crystal	symmetry	method	remark	ΔHf [eV atom⁻¹]
SnPbCl4	P2/m	r2SCAN meta-GGA	doubtful: it includes the strain energy of another functional's geometry	-1.19
MoZrCS	P-6m2, #187	MACE-MPA-0 (machine-learned potential)	-	-0.79